Calculated properties

Task: estimate the sX-LDA result for Bi2S3O12 (C2/c).
Answer: calculated largest spacing between adjacent energy levels near the Fermi level 5.925 eV and calculated energy gap between occupied and unoccupied states 5.925 eV

Task: estimate the GGA-PBEsol result for Fe(Mg) in bridgmanite (magnesium metasilicate) (Pnma, #62) (1-in-8 replacement).
Answer: calculated energy gap between occupied and unoccupied states 0.254 eV

Task: estimate the BEEF-vdW result for the (100) surface of Y2ScIn2 (P4/mbm) (15.6 Å film).
Answer: calculated electronic band gap 0.0 eV

Task: estimate the GGA-PBEsol result for a (11-20)-oriented Cu₃Ni₂Pt surface (P-6m2, #187) (slab thickness = 6.4 Å).
Answer: DOS near EF (about ±0.2 eV) 1.100 states/eV per atom, spin polarization ratio near the Fermi energy -42.19 % and maximum atom-resolved spin moment 0.508 μ_B